First-principles data

## gaseous SiCl2(OSiMe3), name: dichloro(trimethylsiloxo)silicon
B2GP-PLYP-D3(BJ)//ωB97X-D3(BJ) results
remark: not checked against measurements
vertical ionization energy: 8.60 eV
adiabatic ionisation potential (AIP): 6.93 eV
electron affinity (vertical): 1.33 eV
AEA: 2.46 eV
first VDE of the corresponding monoanion: 3.47 eV

## interstitially incorporated Ru in amorphous Al₃O₃N, total charge +1, E_F halfway between the band edges, sample mean over cells with the metal at each cell's lowest-energy site
PBEsol on r²SCAN geometries results
remark: not checked against measurements; a learned potential made the glass
insertion energy relative to bulk Ru: 3.90 eV
E_sol vs. isolated Ru atom: -3.87 eV